First-principles data

Calculations on Mg(OH)2 on HfNI with HSE06 with r2SCAN's spin-orbit shift yield a computed band gap E$_{g}$ of HfNI of 1.37 eV and a computed band gap E$_{g}$ of Mg(OH)$_{2}$ of 4.69 eV.
Calculations on 1L-BN/1L-Sb$_{2}$Te$_{3}$ with r2SCAN+rVV10 with HSE06 band edges (remark: this method failed a lab check: barrier for holes) yield a hole barrier from Sb$_{2}$Te$_{3}$ into BN of 1.52 eV.
Calculations on the InAs$_{1-x}$P$_{x}$ (x = 0.625)–InP heterointerface, pseudomorphic on InP(001) with HSE06 + spin-orbit coupling yield an electron barrier from InAs$_{0.375}$P$_{0.625}$ into InP of 0.176 eV, a hole barrier from InAs$_{0.375}$P$_{0.625}$ into InP of 0.253 eV, a computed band gap E$_{g}$ of InAs$_{0.375}$P$_{0.625}$ of 0.956 eV and a computed band gap E$_{g}$ of InP of 1.38 eV.
Calculations on the CuTe$_{2}$Br bilayer with r2SCAN+rVV10 yield a W$_{sep}$ of 0.323 J m-2, an interfacial shear stiffness of 21.1 GPa/nm and an interlayer gap d$_{gap}$ (nucleus to nucleus) of 2.54 Å.
Calculations on a Lu$_{3}$Si$_{5}$/Si(001) stack with DFT-r2SCAN yield a specific interface energy γ$_{i}$ of 0.831 J m-2.
With r2SCAN+rVV10, we obtain for R-3m KYS2(10-14) on F-43m ZnSe(110) an ideal work of separation of 0.538 J m-2, a minimum atom–atom distance between film and substrate of 2.39 Å and an interfacial dipole shift of -1.35 eV.
Calculations on AgBr(110) (Fm$\bar{3}$m) deposited on Mg$_{2}$GeO$_{4}$(110) (Fd$\bar{3}$m) with r2SCAN+rVV10 with HSE06 band edges yield a hole barrier from AgBr into Mg$_{2}$GeO$_{4}$ of 1.43 eV and an electron barrier from Mg$_{2}$GeO$_{4}$ into AgBr of -1.87 eV.
With HSE06 + spin-orbit coupling, we obtain for the Al$_{0.4375}$Ga$_{0.5625}$P$_{0.6875}$Sb$_{0.3125}$–GaAs$_{1-x}$P$_{x}$ (x = 0.875) heterointerface, pseudomorphic on GaAs(001) an electron barrier from Al$_{0.4375}$Ga$_{0.5625}$P$_{0.6875}$Sb$_{0.3125}$ into GaAs$_{0.125}$P$_{0.875}$ of -0.129 eV, a hole barrier from Al$_{0.4375}$Ga$_{0.5625}$P$_{0.6875}$Sb$_{0.3125}$ into GaAs$_{0.125}$P$_{0.875}$ of 0.235 eV, a computed band gap E$_{g}$ of Al$_{0.4375}$Ga$_{0.5625}$P$_{0.6875}$Sb$_{0.3125}$ of 1.51 eV and a computed band gap E$_{g}$ of GaAs$_{0.125}$P$_{0.875}$ of 1.61 eV.
With r2SCAN+rVV10, we obtain for a film of AlGaAs$_{2}$(100) (P$\bar{4}$m2) [zincblende (110)] on Cu$_{2}$SnS$_{3}$(010) (Cc) an ideal work of separation of 1.79 J m-2, a minimum atom–atom distance between film and substrate of 2.29 Å and an interfacial dipole shift of -0.447 eV.
With r2SCAN+rVV10, we obtain for 1L-TiNBr/1L-WSSe (remark: unreliable, as it has next to no gap) an interlayer binding energy per unit area of 13.9 meV/Å^2, an interlayer spacing of 3.54 Å and a dipole-induced potential step at the interface of 0.324 eV.
With r2SCAN+rVV10 with HSE06 band edges, we obtain for AgCu$_{2}$PS$_{4}$(010) (Pmn2$_{1}$) deposited on TiO$_{2}$(100) (P4$_{2}$/mnm) a hole barrier from AgCu$_{2}$PS$_{4}$ into TiO$_{2}$ of 2.33 eV and an electron barrier from TiO$_{2}$ into AgCu$_{2}$PS$_{4}$ of 1.45 eV.
Calculations on B$_{6}$O(0001) (R$\bar{3}$m) covered by Al(111) (Fm$\bar{3}$m), coincidence cell 2 with r2SCAN+rVV10 with HSE06 band edges (remark: this method failed a lab check: a barrier's change between two metals on one substrate) yield an n-SBH of 0.0283 eV and a p-SBH of 2.78 eV.
With r2SCAN+rVV10 with HSE06 band edges, we obtain for GaN(110) (F$\bar{4}$3m) deposited on KNbO$_{3}$(010) (Amm2) a hole barrier from GaN into KNbO$_{3}$ of 2.09 eV and an electron barrier from KNbO$_{3}$ into GaN of 1.80 eV.
With r2SCAN+rVV10 with HSE06 band edges, we obtain for SiO$_{2}$(100) (P4$_{1}$2$_{1}$2) deposited on BaSnO$_{3}$(110) (Pm$\bar{3}$m) a hole barrier from SiO$_{2}$ into BaSnO$_{3}$ of -1.29 eV and an electron barrier from BaSnO$_{3}$ into SiO$_{2}$ of 3.68 eV.
With r2SCAN+rVV10, we obtain for a film of Ni$_{2}$Si(100) (Pnma) on NdSb(100) (Fm$\bar{3}$m) an ideal work of separation of 2.25 J m-2, a minimum atom–atom distance between film and substrate of 2.49 Å and a junction contact potential of 0.583 eV.
With HSE06 with r2SCAN's spin-orbit shift, we obtain for 1L-PtSTe/1L-In2Se3-tet a computed band gap E$_{g}$ of In$_{2}$Se$_{3}$-tet of 1.50 eV and a computed band gap E$_{g}$ of PtSTe of 1.23 eV.
Calculations on a film of InGaAs$_{2}$(100) (P$\bar{4}$m2) [zincblende (110)] on MgB$_{7}$(010) (Imma) with r2SCAN+rVV10 yield an ideal work of separation of 2.50 J m-2, a minimum atom–atom distance between film and substrate of 2.13 Å and an interfacial dipole shift of 0.687 eV.
With r2SCAN+rVV10, we obtain for anti-CdI2-type Ta$_{2}$C a ρ of 15.09 g/cm^3, an E$_{hull}$ (compound itself excluded from the hull) of -106 meV atom⁻¹, an atomization energy per atom of 8.85 eV/atom and a total DOS at the Fermi energy of 0.21 per eV per atom. Experimentally, it has a density of 15.04 g/cm³ (X-ray). Experimentally, Ta2C (hexagonal) has a cohesive energy of 8.58 eV per atom (atomization energy from thermochemical data at 298 K).
With r2SCAN with hybrid band edges, we obtain for a-AlNbO$_{4}$ deposited on 4H-SiC (remark: a learned potential made the glass) a hole injection barrier of 2.78 eV.
Calculations on a film of Gd$_{2}$BiO$_{2}$(103) (I4/mmm) on RbDyS$_{2}$(10$\bar{1}$4) (R$\bar{3}$m) with r2SCAN+rVV10 (remark: this method failed a lab check: work of separation) yield an ideal work of separation of 1.20 J m-2.
With DFT-r2SCAN, we obtain for La on AlGaAs2(001) a specific interface energy γ$_{i}$ of -3.17 J m-2.
Calculations on a film of Mo$_{5}$Si$_{3}$(100) (I4/mcm) on C(100) (Fd$\bar{3}$m), coincidence cell 2 with r2SCAN+rVV10 (remark: this method failed a lab check: work of separation) yield an ideal work of separation of 3.74 J m-2.
Calculations on a film of Ir(100) (Fm$\bar{3}$m) on Sr$_{2}$TiO$_{4}$(001) (I4/mmm) with r2SCAN+rVV10 (remark: this method failed a lab check: work of separation) yield an ideal work of separation of 1.44 J m-2.
With r2SCAN+rVV10, we obtain for a film of Mo$_{2}$C(010) (Pbcn) on Cu(111) (Fm$\bar{3}$m), coincidence cell 3 an ideal work of separation of 3.72 J m-2, a minimum atom–atom distance between film and substrate of 2.08 Å and a junction contact potential of -0.490 eV.